First-principles data

γ-InSe (R3m) doped with P on 6.25% of the Se sites (1.1×10²¹ cm⁻³), bulk layered crystal, periodic neutral dopants, site beside 3 In (lower half of its layer, along z), undoped r2SCAN+rVV10 lattice, site symmetry 3m, no SOC by HSE06 on r2SCAN+rVV10 geometries (remark: not checked against measurements; another form is close in energy, and other methods may prefer it) => number of free holes per dopant 1